Computed values

With r²SCAN, we obtain for Cl at the Σ3 (111)[1-10] symmetric tilt grain boundary in bcc Mo (one solute atom per 0.69 nm²) (remark: this method missed its lab check) a segregation energy from a substitutional site in bulk Mo (negative if bound) (most stable site) of -1.93 eV.